{"compound": "Sc3Pd2Pt", "space_group": "P-3m1", "method": "r²SCAN", "unscreened plasma energy of the conduction electrons [eV]": 5.42, "minimum Drude plasma frequency over polarization directions [eV]": 5.33, "lowest plasmon excitation energy [eV]": 10.88, "−ε_1/ε_2 at 633 nm": 0.92, "percentage of solar radiation absorbed by an opaque slab [%]": 37, "daylight transmission at 10 nm thickness [%]": 57}
{"compound": "Ga3ZnY3Ge2", "space_group": "P-62m", "method": "r²SCAN", "imaginary part of the interband dielectric function at 3 eV": 23, "imaginary part of the interband dielectric function at 5 eV": 6.2}
{"compound": "Sr2Ir3Sn", "space_group": "R-3m", "method": "r²SCAN", "DOS at the Fermi level [per eV per atom]": 0.61}
{"compound": "ZrScY2As4", "space_group": "P2/m", "method": "r²SCAN", "imaginary part of the interband dielectric function at 3 eV": 11, "imaginary part of the interband dielectric function at 5 eV": 9.3}